Calculated properties

r2SCAN molecular dynamics gives the recoil ejection of Al from the surface of aluminum (110) (clean starting surface, added oxygen coverage 6.7 nm⁻²) (kick along the outward normal to the Al atom, which has 7 Al-Al and 4 Al-O bonds to the surface and lies 1.75 Å below the highest atom, 0.90 nm² cell at 0 K, one trajectory after a recoil of 8.683 eV) a local magnetic moment in the atomic spheres of the Al at 67.09 fs of 0.00 μ_B, a local magnetic moment in the atomic spheres of the Al at 84.18 fs of 0.06 μ_B and a local magnetic moment in the atomic spheres of the Al at 99.18 fs of 0.08 μ_B. HSE06 ΔSCF on r2SCAN geometries predicts that Zn on Al's site in zinc-blende AlAs (F-43m) (charge -1, atom: As with 3 Al at 2.43 Å and 1 Zn at 2.46 Å, 2.5 Å from the defect) (remark: such values missed their lab check; one k-point can split like atoms by about 0.3 eV) has an As 3d binding energy shift with respect to the pristine bulk of -0.64 eV. r²SCAN predicts that Tc incorporated on the Zr sublattice in monoclinic ZrO₂ (net spin 1 μB at charge -2 and 2 μB at charge -3) (remark: the spin is unsure; a lower electronic state was found; one charge is never the lowest (negative U); one vibration describes it poorly; one charge would lose its carrier to a band; from an extrapolated curve; such values missed their lab check) has a SHR in charge state -3, from the geometry of charge state -2 of 70. RPBE ΔSCF on r2SCAN+rVV10 geometries gives an N atom (in C10H28N5Ta; bonded to 2 C and Ta; N-C 1.45 to 1.46 Å, N-Ta 2.01 Å; one of 3 alike) of reacted Ta(NMe2)5 (split into C10H28N5Ta (on Ir and O) and 2 × H (on Ir)) on Ir(111) slab with a p(2×2) array of O adatoms in threefold fcc positions (¼ monolayer) (coverage 0.98 per nm²) (remark: not checked against measurements; other products may be lower) a core-level N 1s binding-energy shift (relative to N bonded to 2 C and Ta in gaseous Ta(NMe2)5, a mean over 5 such atoms, after adding the adsorbate-free surface's work function) of 0.46 eV.